formula & symmetry & case & functional & remark & surface formation energy [J/m^2] \\
\hline
Mg$_{16}$Cd$_7$GeTe$_8$Se$_{16}$(11-1) & Pm, monoclinic & - & DFT-r2SCAN & - & 0.36 \\
Hf$_5$Zr$_3$N$_2$(310) & Ibam, orthorhombic & - & DFT-r2SCAN & - & 1.81 \\
ZnC$_4$H$_2$O$_4$·2H$_2$O(11-2) & Cc, monoclinic & - & r2SCAN+rVV10 & perhaps lowered by a distortion & 0.42 \\
FeGaO$_4$(11-1) & P2$_1$/c, monoclinic & - & DFT-r2SCAN & - & 0.67 \\
NaV$_3$O$_7$(111) & C2, monoclinic & - & DFT-r2SCAN & may be polar & 0.73 \\
Sr$_2$ZnN$_2$(211) & I4/mmm, tetragonal & - & DFT-r2SCAN & - & 0.76 \\
TlBSe3 & Cc & (130) surface & DFT-r2SCAN & - & 0.15 \\
In$_3$SbTe$_3$(20-1) & Cm, monoclinic & - & r2SCAN+rVV10 & may be polar & 0.45 \\
Ge$_3$Te$_2$Se(0001) & P3m1, trigonal & - & r2SCAN+rVV10 & may be polar & 0.38 \\
ZrSnF$_6$(001) & P2/c, monoclinic & - & DFT-r2SCAN & - & 0.33 \\
La$_3$AuO(100) & Pnma, orthorhombic & - & DFT-r2SCAN & - & 0.94 \\
VNi15Ge4 & P4/mmm & (111) surface, no spin & DFT-r2SCAN & - & 2.30 \\
WIr$_{31}$(110) & Pm-3m, cubic & - & DFT-r2SCAN & - & 3.00 \\
Nb$_5$Sn(151) & Cmmm, orthorhombic & - & DFT-r2SCAN & - & 2.11 \\
ruarsite (RuAsS) & - & (100)-oriented surface & r2SCAN+rVV10 & - & 1.20 \\
L10 NiCu(101) & P4/mmm, tetragonal & - & DFT-r2SCAN & - & 1.81 \\
Al$_2$Hf$_5$N$_3$(01-18) & R-3m, rhombohedral & - & r2SCAN+rVV10 & - & 2.19 \\
Hf2CS MAX phase & P63/mmc & (10-10) surface & r2SCAN+rVV10 & - & 2.28 \\
Sc$_3$Zr$_2$N$_5$(010) & Immm, orthorhombic & - & DFT-r2SCAN & - & 1.50 \\
Mn$_4$FeGa(201) & C2/m, monoclinic & - & DFT-r2SCAN & - & 1.83 \\
LiGeSbTe$_3$(10-13) & P3m1, trigonal & - & r2SCAN+rVV10 & - & 0.38 \\
AgCu$_2$GeTe$_4$(001) & I-42m, tetragonal & - & r2SCAN+rVV10 & - & 0.55 \\
Ca$_{16}$SnGe$_{15}$N$_{32}$(110) & I-4, tetragonal & - & DFT-r2SCAN & - & 1.46 \\
Sb$_8$Te$_9$(0001) & R-3m, rhombohedral & - & DFT-r2SCAN & - & 0.05 \\
MgZrO$_3$(20-25) & R-3, rhombohedral & - & DFT-r2SCAN & - & 1.30 \\
ZrRuSi & P-62m & (21-31) surface & DFT-r2SCAN & - & 2.36 \\
Ba$_4$GeAs$_4$(210) & P-43n, cubic & - & r2SCAN+rVV10 & may be polar & 0.70 \\
Sb$_3$AsTe$_6$(20-3) & P2$_1$/m, monoclinic & - & r2SCAN+rVV10 & - & 0.22 \\
AgZn$_3$InS$_5$(012) & P1, triclinic & - & r2SCAN+rVV10 & - & 0.58 \\
Li$_2$SrSnTe$_4$(100) & I-42m, tetragonal & - & r2SCAN+rVV10 & - & 0.37 \\
Ho$_2$RhGe$_2$(001) & C2/m, monoclinic & - & DFT-r2SCAN & - & 1.22 \\
Li$_2$CuGe$_2$(01-12) & R-3m, rhombohedral & - & DFT-r2SCAN & - & 0.28 \\